Compound & Space group & System & Functional & Result \\
\hline
PdCuZnAl & P4mm & Li substituting for Zn, 1 in 8 & DFT-PBEsol & DOS within ~0.4 eV of E$_F$ 0.279 states/eV per atom \\
Pt$_4$S$_4$Se$_3$Te & Pm, no. 6 & neutral Pt vacancy (site 3 of 4), 24-atom cell & vdW-DF2 & DOS within ~0.4 eV of E$_F$ 0.238 states/eV per atom \\
V$_2$Ta$_4$C$_3$ & P3m1, no. 156 & neutral C vacancy (site 2 of 3), 36-atom cell & DFT-PBEsol & DOS within ~0.4 eV of E$_F$ 0.575 states/eV per atom \\
BaSrCdHg3 & R3m & - & rMS-RPBEl & DOS within ~0.4 eV of E$_F$ 0.657 states/eV per atom \\
Ga$_8$RhSc$_2$ & Cmmm, no. 65 & neutral Ga vacancy (site 3 of 3), 33-atom cell & DFT-PBEsol & DOS within ~0.4 eV of E$_F$ 0.356 states/eV per atom \\
Ru$_2$W & C2/c, no. 15 & - & DFT-PBEsol & DOS within ~0.4 eV of E$_F$ 0.814 states/eV per atom \\
Al$_3$Ir & P6$_3$/mmc, no. 194 & Ir-site Pt, 25% Pt & optB88-vdW & DOS within ~0.4 eV of E$_F$ 0.209 states/eV per atom \\
In$_2$Pt$_3$ & P6$_3$/mmc, no. 194 & - & DFT-r2SCAN & DOS within ~0.4 eV of E$_F$ 0.215 states/eV per atom \\
AlAg$_2$Te$_3$ & Cc, no. 9 & - & DFT-PBEsol & DOS within ~0.4 eV of E$_F$ 0.466 states/eV per atom; Hill-averaged shear modulus G$_H$ 9.00 GPa; E$_{VRH}$ 25.50 GPa; VRH Poisson's ratio 0.416; longitudinal sound speed in the polycrystalline material 3.284 km/s; polycrystalline shear wave velocity 1.247 km/s \\
AuBaGe & P2$_1$3, no. 198 & Au-site Pt, 12.5% Pt & rev-vdW-DF2 & DOS within ~0.4 eV of E$_F$ 0.487 states/eV per atom \\
GaIn$_3$S$_4$Te$_2$ & Cm, no. 8 & neutral S self-interstitial, 30-atom cell & mBEEF & DOS within ~0.4 eV of E$_F$ 0.015 states/eV per atom \\
LaY3Te4 & Cmmm & neutral Y vacancy (site 2 of 2), 32-atom cell & DFT-PBEsol & DOS within ~0.4 eV of E$_F$ 0.547 states/eV per atom \\